Computed values

compound & space group & method & result \\
\hline
Sr3IrGe3 & Cmcm & r2SCAN meta-GGA & states at Fermi level with spin-orbit coupling 0.45 per eV per atom \\
Mg$_{5}$Ag$_{6}$ & #71 & r2SCAN meta-GGA & resistivity times mean free path along worst axis 13.2 ×10⁻¹⁶ Ω m² \\
Zr$_{4}$ZnC$_{3}$ & #194 & r2SCAN meta-GGA & mean Bader basin volume (Zr) 13.0 Å³; mean Bader basin volume (Zn) 25.1 Å³; mean Bader basin volume (C) 14.7 Å³ \\
YHf$_{5}$N$_{6}$ & #12 & r2SCAN meta-GGA & mean Bader basin volume (Y) 11.9 Å³; mean Bader basin volume (Hf) 11.3 Å³; mean Bader basin volume (N) 12.6 Å³ \\
Au$_{2}$Se & #129 & r²SCAN+rVV10 & colour CIELAB (L*) 66; colour CIELAB (a*) 1; colour CIELAB (b*) -5; colour CIELAB (C*) 5 \\
RaSrO$_{2}$ & #166 & r2SCAN meta-GGA & volume 20.2 Å³/atom \\
CoPtF$_{6}$ & #163 & r²SCAN+U & electron density of states mass 6.8 m_e; effective density of conduction states at 300 K 4.5e+20 per cm³; distance to the next conduction band of its spin 0.00 eV; distance to the conduction bottom of the other spin 0.02 eV; hole mass 8.5 m_e; hole density of states mass 7.5 m_e \\
Ba2Cu5Al5 & Amm2 & r2SCAN meta-GGA & colour CIELAB (L*) 81; colour CIELAB (a*) 2; colour CIELAB (b*) 1; colour CIELAB (C*) 2 \\
Li$_{2}$CoIn$_{8}$ & #123 & r2SCAN meta-GGA & formation energy -0.13 eV/atom \\
TiVIrAl & #216 & r2SCAN meta-GGA & energy above hull 0.0 meV/atom; cohesive energy 5.89 eV/atom; density 9.08 g/cm³; formation energy with spin-orbit coupling -0.870 eV/atom \\
ordered BaPdGa$_{0.5}$Al$_{0.5}$ & #72 & r²SCAN+rVV10 & mean Bader charge (Ba) 1.04 e; mean Bader charge (Pd) -1.88 e; mean Bader charge (Ga) 0.18 e; mean Bader charge (Al) 1.50 e \\
BaYMn$_{2}$S$_{5}$ & #123 & r2SCAN meta-GGA & formation energy -1.69 eV/atom \\